Computed values

Within PBEsol, a two-dimensional (2D) nanosheet of VAlTe4 (-0.8% biaxial strain in its plane) is found to have a work function Φ of 4.86 eV.

A two-dimensional (2D) nanosheet of TaS2 was studied in BLYP, where its work function Φ equals 4.87 eV.

Within PBE+D3(BJ), a two-dimensional (2D) nanosheet of SnMo2WTe8 (remark: doubtful) is found to have a work function Φ of 4.55 eV.

A two-dimensional (2D) nanosheet of Sn2TiS3Se3 (+0.5% uniaxial strain along a shortest lattice vector) was studied in WC (remark: doubtful), where its work function Φ equals 5.97 eV.

A two-dimensional (2D) nanosheet of TiSe2 was studied in PW91, where its work function Φ equals 5.41 eV.

A two-dimensional (2D) nanosheet of TiZrSe2Te2 (+0.75% biaxial strain in its plane) was studied in PBE (remark: doubtful), where its work function Φ equals 4.96 eV.

Within PBE, a two-dimensional (2D) nanosheet of ZrSnS2Te2 (remark: doubtful) is found to have a work function Φ of 5.03 eV.

Within r2SCAN, a sheet of MoReS4 is found to have a work function Φ of 4.65 eV.